With r²SCAN+rVV10, we obtain for Pd1 Te4 (P-3m1, trigonal) (ISPIN = 1) a volume of 27.7 Å³ per atom. With r²SCAN+rVV10, we obtain for Bi2 O5 Zr1 (P2<sub>1</sub>/c, monoclinic) a net magnetic moment of 0.00 μB per atom. Calculations on Ba1 Pb2 Sn2 Sr1 (P2/m, monoclinic) with r2SCAN meta-GGA yield a net magnetic moment of 0.00 μB per atom. Calculations on Al1 Fe3 Ti2 (R-3m, rhombohedral) (double counting: fixed, bands: pbesol, kelvin: 600) with PBEsol+DMFT at 600 K with a fixed double counting, paramagnetic yield a paramagnet's gap by DMFT of 0.0 eV, a mass enhancement by DMFT of 2.27, an electronic heat capacity coefficient γ by DMFT, per formula unit of 78.4 mJ/(mol K²), a paramagnet's largest lasting local moment along one axis by DMFT of 0.89 μB and a largest instantaneous local moment along one axis by DMFT of 1.93 μB.